Calculated properties

r2SCAN-D4//ωB97X-D3(BJ) gives the gas-phase addition Mo((CH3)3CN)2(N(CH3)2)2 + SiH4 → Mo((CH3)3CNH)((CH3)3CN)(N(CH3)2)2(SiH3) (remark: not checked against measurements) an enthalpic barrier at 298 K from infinitely separated reactants along the singlet reaction path of 154.6 kJ mol⁻¹.
PBE0-D3(BJ)/SMD//B3LYP-D4 predicts that the aqueous cleavage of the Ge-Ge bond of Ge(OGeH3)2(GeH3)-GeH3 (a cluster model of germanium under its native oxide) by HF (3 further explicit waters, etchant at 1 mol/L, associative path) (remark: this method missed its lab check; no saddle was found, so a constrained structure stands in for it) has a relative Gibbs energy of TS2 (Ge-Ge cleavage, 25 °C, separated reactants = 0) of 127.1 kJ mol⁻¹.
r2SCAN+rVV10 on r2SCAN geometries predicts that an extra Ru atom in amorphous La2O3 (mean over cells' lowest sites) (remark: not checked against measurements; a learned potential made the glass) has a (4+/3+) CTL above the VBM of 0.96 eV.
a mean-field microkinetic model on r2SCAN+rVV10//rev-vdW-DF2 (worse than guessing on published processes) gives thermal ALD of NiSi2 on Si-terminated NiSi2(111) from Ni(iPr-dad)2, then SiH3N(CH3)2 (doses: 10 Pa for 2 s then 100 Pa for 10 s, with 5 s purges, iPr-dad: 1,4-diisopropyl-1,4-diazabutadiene) (remark: this model missed its lab check; growth from the precursor alone may be false; the model has no sink for the precursor's carbon, so any that stays limits growth; no growth of NiSi2; that may be false, as this functional puts deposition too far uphill) a net Ni loading per cycle at T = 100 °C of 0.00 atoms/nm² and a net Si loading per cycle at T = 100 °C of 0.00 atoms/nm².